LiSrCaMg₂AlN₄ (space group P2/m), gap: HSE06, wavelength: 589, thickness: 500
functional: r2SCAN with independent particles and HSE06's gap, at 589 nm
sub-direct-gap refractive index n(589 nm): 2.26
Δn at 589 nm (for hν < direct E_g): 0.081

Li₂V₇Si₄S₁₆ (space group P1), gap: HSE06, wavelength: 589, thickness: 500
functional: r2SCAN+rVV10 with independent particles and HSE06's gap, at 589 nm
sub-direct-gap refractive index n(589 nm): 2.58
Δn at 589 nm (for hν < direct E_g): 0.095

Y₈WMo₇O₂₄ (space group P1), gap: HSE06, wavelength: 589, thickness: 500
functional: r2SCAN+U with independent particles and HSE06's gap, at 589 nm
sub-direct-gap refractive index n(589 nm): 2.42
Δn at 589 nm (for hν < direct E_g): 0.122

LiSrCaMg₂ScN₄ (space group P2₁/m), gap: HSE06, wavelength: 589, thickness: 500
functional: r2SCAN with independent particles and HSE06's gap, at 589 nm
sub-direct-gap refractive index n(589 nm): 2.33
Δn at 589 nm (for hν < direct E_g): 0.104

HfSn₃O₈ (space group Pmmm), gap: HSE06, wavelength: 589, thickness: 500
functional: r2SCAN with independent particles and HSE06's gap, at 589 nm
sub-direct-gap refractive index n(589 nm): 2.00
Δn at 589 nm (for hν < direct E_g): 0.088

MnHfO₃ (space group R3c), gap: HSE06, wavelength: 589, thickness: 500
functional: r2SCAN+U with independent particles and HSE06's gap, at 589 nm
sub-direct-gap refractive index n(589 nm): 2.07
Δn at 589 nm (for hν < direct E_g): 0.039

Ba₂LuSi₂O₂S₄F₃ (space group P4/mmm), gap: HSE06, wavelength: 589, thickness: 500
functional: r2SCAN with independent particles and HSE06's gap, at 589 nm
sub-direct-gap refractive index n(589 nm): 1.86
Δn at 589 nm (for hν < direct E_g): 0.019

ScVO3 (space group Pnma), gap: HSE06, wavelength: 589, thickness: 500
functional: r2SCAN with independent particles and HSE06's gap, at 589 nm
sub-direct-gap refractive index n(589 nm): 2.79
Δn at 589 nm (for hν < direct E_g): 1.000

Ni₁₉FeO₂₀ (space group C2/c), gap: HSE06, wavelength: 589, thickness: 500
functional: r2SCAN+U with independent particles and HSE06's gap, at 589 nm
sub-direct-gap refractive index n(589 nm): 2.33
Δn at 589 nm (for hν < direct E_g): 0.003

Fe8TiO14 (space group R3), gap: own, wavelength: 589, thickness: 500
functional: r2SCAN+U with independent particles and r2SCAN+U's gap, at 589 nm
sub-direct-gap refractive index n(589 nm): 2.82
Δn at 589 nm (for hν < direct E_g): 0.174

TlGa₉(OH)₁₀F₂₀ (space group P-1), gap: G0W0, wavelength: 589, thickness: 500
functional: r2SCAN with independent particles and G0W0's gap, at 589 nm
sub-direct-gap refractive index n(589 nm): 1.53
Δn at 589 nm (for hν < direct E_g): 0.043

Ca2BN2H (space group Pnma), gap: HSE06, wavelength: 589, thickness: 500
functional: r2SCAN with independent particles and HSE06's gap, at 589 nm
sub-direct-gap refractive index n(589 nm): 1.99
Δn at 589 nm (for hν < direct E_g): 0.213

post-titanite CaGe₂O₅, gap: HSE06, wavelength: 589, thickness: 500
functional: r2SCAN with independent particles and HSE06's gap, at 589 nm
sub-direct-gap refractive index n(589 nm): 1.88
Δn at 589 nm (for hν < direct E_g): 0.073

lanthanum yttriate (space group R-3), gap: HSE06, wavelength: 589, thickness: 500
functional: r2SCAN with independent particles and HSE06's gap, at 589 nm
sub-direct-gap refractive index n(589 nm): 1.96
Δn at 589 nm (for hν < direct E_g): 0.000

Rb₂VSe₃ (space group C2/m), gap: HSE06, wavelength: 589, thickness: 500
functional: r2SCAN+rVV10 with independent particles and HSE06's gap, at 589 nm
sub-direct-gap refractive index n(589 nm): 2.29
Δn at 589 nm (for hν < direct E_g): 0.392

Li₆MgTe₄ (space group Cmcm), gap: HSE06, wavelength: 589, thickness: 500
functional: r2SCAN+rVV10 with independent particles and HSE06's gap, at 589 nm
sub-direct-gap refractive index n(589 nm): 2.31
Δn at 589 nm (for hν < direct E_g): 0.030